Task: estimate the PBEsol on r²SCAN geometries result for P-for-Ru substitution in amorphous Ru50Ta50 (mean over sites) (remark: the same calculation in r2SCAN missed its lab check; a learned potential made the glass; only 2 sites gave a value; sites were chosen for an easy hop of the host's atom).
Answer: ΔQ relative to Ru self-diffusion (ΔE_m − E_b, vacancy mechanism, E_b > 0 for attraction) -0.12 eV

Q: What does PBEsol on r²SCAN geometries give for Bi-for-Ru substitution in amorphous Ru50Ta50 (mean over sites) (remark: the same calculation in r2SCAN missed its lab check; a learned potential made the glass; some hops differ from the host atom's; only 1 site gave a value; sites were chosen for an easy hop of the host's atom)?
A: The ΔQ relative to Ru self-diffusion (ΔE_m − E_b, vacancy mechanism, E_b > 0 for attraction) is -1.03 eV.